Calculated properties

According to MACE-MPA-0 (machine-learned potential), PdAgC2 (P63/mmc) (remark: doubtful: it relaxed to a cell whose proportions differ from the given one's by over 8%) has an elastic stiffness constant C44 of 16.70 GPa, a Poisson's ratio from the Hill-averaged bulk and shear moduli of 0.414, a polycrystalline longitudinal sound velocity of 4.031 km/s, a transverse elastic wave velocity in the polycrystal of 1.542 km/s and a Debye temperature (elastic) of 217.8 K. According to SevenNet-l3i5+D3(BJ) (machine-learned potential), CsKHgO2 (I4mm) has an elastic stiffness constant C44 of 7.93 GPa, a Poisson's ratio from the Hill-averaged bulk and shear moduli of 0.327, a polycrystalline longitudinal sound velocity of 2.702 km/s, a transverse elastic wave velocity in the polycrystal of 1.369 km/s and a Debye temperature (elastic) of 155.2 K.